With r2SCAN+rVV10, we obtain for the band of the Si-O stretch of OH bonded to Si (2 modes per cell) at the reacting site before the step O-Ru(C5H5)* + H2O + H2O → O-Ru(OH)* + CpH + H2O (earlier: RuCp2 binds at O-H and loses Cp as CpH) on α-cristobalite SiO2(101) with 4.9 single silanols per nm² (1.6 nm² cell) a mean length of the stretching bonds of 1.629 Å and a Cartesian force constant between the bond's two atoms (along the bond) of 26.2 eV/Å². With DFT (r2SCAN), we obtain for Ti diffusion along the Σ19 (331)[1-10] symmetric tilt grain boundary in fcc Al (remark: this method missed its lab check) an energy of the substitutional Ti above the most stable state of Ti there of 0.00 eV, an energy of the pair of substitutional Ti and a vacancy on Al sites above the most stable state of Ti there of 0.51 eV and an energy of the Ti interstitial or interstitialcy above the most stable state of Ti there of 0.43 eV. Calculations on the reaction TiBr4* → TiBr3* + Br* on Al-terminated Al3Ti(110) precovered with 3.6 CH3CH(CH2)CH3 per nm² (1.4 nm² cell) with optB88-vdW//rev-vdW-DF2 (remark: the same calculation in rev-vdW-DF2 missed its lab check on clean surfaces' barriers; the layer rearranges into a higher form than its reference, and a lower one may exist) yield an energy of the transition state relative to the gas-phase reactant of 0.37 eV. With rev-vdW-DF2, we obtain for SiF3CH3 adsorbed on Si-terminated HfSi(210) (axes b < c < a) a zero-point energy change on adsorption of 0.01 eV, a net Bader charge on the adsorbate of -0.07 e, a work function change on adsorption (one adsorbate per 1.07 nm²) of -0.40 eV and a highest harmonic wavenumber of the adsorbate of 3037 cm-1.